Computed values

crystal & case & functional & remark & E$_{surf}$ (mean of both faces, relative to the crystal and free H2O at 0 K) [J/m2] & E$_{rel}$ w.r.t. monoclinic P21/c bulk and H$_{2}$O(g) at 0 K [meV per cation] \\
\hline
a free-standing (011) film of 8 cation layers cut from polar orthorhombic (Pca21) Hf0.5Zr0.5O2 & polar axis c, Hf and Zr in alternate planes, with 3 H2O taken up on each face and 1 × (H⁺ taken off on the positive face and H⁺ added on the negative face) per 37 Å² cell & PBEsol on r²SCAN+rVV10 geometries & not checked against measurements & -0.25 & -18.1 \\